| Formula | Space group | Case | Functional | Remark | Result | measured |
|---|---|---|---|---|---|---|
| RbCeS₂ | No. 166 | - | BEEF-vdW | - | max. atomic spin moment m_s 0.994 Bohr magnetons | - |
| stannite CuMn₂InSe₄ | - | -2.25% biaxial strain in the (001) plane, other dimensions held | DFT (r2SCAN) | - | max. atomic spin moment m_s 4.287 Bohr magnetons; energy relative to the unstrained structure 9.783 meV/atom; mean biaxial stress (tension positive) -2.956 GPa | - |
| Fe2Ni4MgHgN2 | I4/mmm | - | hybrid DFT (HSE06) | - | max. atomic spin moment m_s 2.993 Bohr magnetons | - |
| Mn₂GeS₄ | No. 121 | on the lattice of Mn2GeSe4 | DFT (r2SCAN) | doubtful: it relaxed to a cell whose proportions differ from the given one's by over 8% | max. atomic spin moment m_s 4.420 Bohr magnetons | unstrained Mn2GeS4 (orthorhombic, Pnma): ordered moment = 4.7 μB (for Mn, 4.2 K) |
| plutonium(III) chloride | No. 176 | - | DFT (PBEsol) | - | max. atomic spin moment m_s 4.740 Bohr magnetons | - |
| RbOsF₆ | No. 166 | on the lattice of CsOsF6 | vdW-DF-C09 | - | max. atomic spin moment m_s 2.019 Bohr magnetons | - |
| Ag₂MnSnSe₄ | No. 121 | on the lattice of Ag2CdSnSe4 | DFT (r2SCAN) | - | max. atomic spin moment m_s 4.480 Bohr magnetons | - |
| Cs2MoCl5 | P4/mmm | - | SCAN | not the ground state | max. atomic spin moment m_s 2.546 Bohr magnetons | - |